{"formula": "zinc-blende gallium monoarsenide", "sg": "F-43m", "case": "(110) surface plane, 16.1 Å slab", "measured": "bulk GaAs (F-43m): band gap = 1.43 eV (bulk)", "xc": "HSEsol", "calculated minimum vertical band gap [eV]": 1.626}
{"formula": "ordered PtGe0.5Si0.5", "sg": "P4mm", "xc": "MACE-MPA-0 (machine-learned potential)", "remark": "without LO-TO splitting", "top zone-centre optical mode [1/cm]": 305}
{"formula": "W2S3Te", "sg": "Pmn21", "xc": "r2SCAN+D3(BJ)", "average volume per atom [A^3/atom]": 19.9}
{"formula": "Hf2N3Nb", "sg": "Immm", "case": "(001) surface plane, 9.5 Å slab", "xc": "DFT-PBEsol", "average nearest-neighbor distance [Å]": 2.168, "geometric slab thickness excluding atomic radii [Å]": 7.811, "minimum interatomic distance [Å]": 2.126}